Q: What does TPSS give for NiYP in P63/mmc, #194?
A: The DOS within ~0.2 eV of EF is 0.476 states/eV per atom.

Q: What does r2SCAN give for CuRh3Ca2 in R-3m, #166?
A: The DOS within ~0.2 eV of EF is 0.908 states/eV per atom.

Q: What does r2SCAN give for AlNb5C2 in P-6m2, #187?
A: The DOS within ~0.2 eV of EF is 0.568 states/eV per atom.

Task: estimate the HSE12 result for Ru7Ag in P4/mmm, #123 (in the unit cell of AgCu7).
Answer: DOS within ~0.2 eV of EF 0.613 states/eV per atom

Task: estimate the r2SCAN result for PdSrAs in P63/mmc, #194.
Answer: DOS within ~0.2 eV of EF 0.644 states/eV per atom

Task: estimate the HSEsol result for La2MgSc in Pmm2, #25.
Answer: DOS within ~0.2 eV of EF 1.103 states/eV per atom and ⟨vF⟩ 2.622 10⁵ m/s

Task: estimate the HSE06 result for NbZrSi2As2 in P4mm, #99 (in the unit cell of TiNbSi2As2).
Answer: DOS within ~0.2 eV of EF 0.204 states/eV per atom

Task: estimate the AM05 result for Cu4TiSc3 in P4/mmm, #123.
Answer: DOS within ~0.2 eV of EF 0.886 states/eV per atom, spin polarization near the Fermi level 14.49 % and largest on-site spin moment 0.524 μ_B

Task: estimate the r2SCAN result for MgY2ScO in P4/mmm.
Answer: DOS within ~0.2 eV of EF 0.783 states/eV per atom

Q: What does LAK give for rock-salt ZrN in Fm-3m (-1.6% biaxial strain in the (111) plane)?
A: The DOS within ~0.2 eV of EF is 0.325 states/eV per atom, the ⟨vF⟩ is 10.15 10⁵ m/s and the mean in-plane normal stress in the tension-positive convention is -7.068 GPa.

Task: estimate the WC result for moncheite (platinum ditelluride) (sheared by +2.25% between the [1-100] and [11-20] axes).
Answer: DOS within ~0.2 eV of EF 0.421 states/eV per atom and ⟨vF⟩ 5.150 10⁵ m/s

Task: estimate the r2SCAN result for WNb2CN2 in Amm2, #38 (sheared by +4.5% between the [010] and [001] axes).
Answer: DOS within ~0.2 eV of EF 0.145 states/eV per atom, elastic strain energy 13.80 meV/atom and τ 9.245 GPa